r2SCAN meta-GGA run on LaNi4Ag (space group P-6m2) finished: saturation magnetisation μ_0M_s = 0.14 T, spin polarization of the density of states at the Fermi level = -57 %
r2SCAN meta-GGA run on Mn2CrGeS6 (space group R3) finished: saturation magnetisation μ_0M_s = 0.67 T, spin polarization of the density of states at the Fermi level = 41 %
r2SCAN+U run on Y3WO7 (space group Cmcm, orthorhombic) finished: saturation magnetisation μ_0M_s = 0.081 T
r2SCAN meta-GGA run on Pd2Pt7 (space group P-31m, trigonal) finished: saturation magnetisation μ_0M_s = 0.11 T, spin polarization of the density of states at the Fermi level = -15 %